Calculated properties

Crystal & Space group & System & Theory & Remark & Magnetic moment [μB per atom] \\
\hline
hexagonal Zr2Fe3Ge & P63/mmc, hexagonal & - & PW91 & - & 0.7 \\
hexagonal CoAg3 & P-6m2, hexagonal & - & DFT (LDA) & - & 0.4 \\
orthorhombic Ni2In2O5 & Cmc21, orthorhombic & - & DFT (r2SCAN) & - & 0.4 \\
NdOBr & P4/nmm & - & LAK & not the ground state & 1.0 \\
MnMo3P4 & P-6m2 & at 5 GPa & revPBE & - & 0.1 \\
tetragonal NaLaCo2F8 & I422, tetragonal & - & PBE+U & - & 0.5 \\
rhombohedral Cr2AlNbS6 & R3, rhombohedral & - & DFT-PBEsol & - & 0.4 \\
Co2NiCu & I4/mmm & - & r2SCAN+rVV10 & - & 1.1 \\
cubic Fe3GaC & Pm-3m, cubic & moments aligned ferromagnetically & DFT-PBEsol & - & 0.6 \\
tetragonal CaCoNiAs2 & I-4m2, tetragonal & ε_biax = -1% in the (110) plane & DFT (LDA) & - & 0.1 \\
WVO4 & Cmmm & spins alternating (010) planes & DFT-PBEsol & - & 0.0 \\
perovskite GdScO3 & - & +3% uniaxial strain parallel to [100] & MS2 & - & 1.4 \\
cubic FeCoMn2 & Fm-3m, cubic & at the lattice parameters of FeCoPd2 & DFT-PBE & - & 1.8 \\
rhombohedral Rb4CaNi3F12 & R-3m, rhombohedral & - & PBE+U & - & 0.3 \\
Li4CuCoO4 & P2/m & -0.5% biaxial strain in the (001) plane & RPBE & - & 0.1 \\
monoclinic Mn2AlSb & P21, monoclinic & - & DFT-PBE & - & 1.0 \\
hexagonal MnTe & P63/mmc, hexagonal & ε_biax = +1% in the (11-20) plane & DFT-PBEsol & - & 0.0 \\
CdCl2-type CoCl2 & R-3m, rhombohedral & +1.6% uniaxial strain parallel to [11-20] & hybrid DFT (HSE06) & - & 1.0 \\
tetragonal Sr2FeTaO6 & P4/mmm, tetragonal & +1.5% uniaxial strain parallel to [100] & DFT-PBEsol & - & 0.4 \\
tetragonal La2MnCoSi2 & P-4m2, tetragonal & (001) in-plane biaxial strain of +2%, no out-of-plane cell relaxation & DFT-PBE & - & 0.1 \\
rhombohedral MnSnSe3 & R3, rhombohedral & moments aligned ferromagnetically & DFT (r2SCAN) & - & 0.8 \\
CoCu2Ni & Cm & - & optB88-vdW & - & 0.5 \\
tetragonal CaFe2O4 & I41/amd, tetragonal & - & AM05 & - & 0.0 \\
Na2MnCoAs2 & P-4m2 & -1.6% biaxial strain in the (110) plane & WC & doubtful & 0.3 \\
rhombohedral LiVF3 & R-3, rhombohedral & - & DFT-PBEsol & - & 0.0 \\
Sr2Mg2NiF10 & C2/m & - & DFT (r2SCAN) & - & 0.1 \\
monoclinic MnFe2Ni3 & C2/m, monoclinic & ε_biax = -1.5% in the (100) plane & DFT (r2SCAN) & - & 1.8 \\
CoPt3Ni2Si3 & I-4m2 & - & TPSS & - & 0.1 \\
tetragonal IrCoAl2 & P4/mmm, tetragonal & +2.4% strain along [100], no Poisson relaxation & DFT-PBEsol & - & 0.1 \\
B2 MnAu & Pm-3m & -3% biaxial strain in the (111) plane & AM05 & - & 0.0 \\
hexagonal IrCo2Ni & P-6m2, hexagonal & - & DFT-PBE & - & 1.2 \\
triclinic Rb3MnF6 & P-1, triclinic & - & DFT (r2SCAN) & - & 0.4 \\